Calculated properties

With DFT (r2SCAN), we obtain for BeCuInSe3 (space group Cm) a V/N of 21.9 Å³ per atom.
Calculations on Au4Pt (space group I4/m) (+1.5% biaxial strain parallel to (100)) with DFT (PBEsol) yield a V/N of 16.7 Å³ per atom.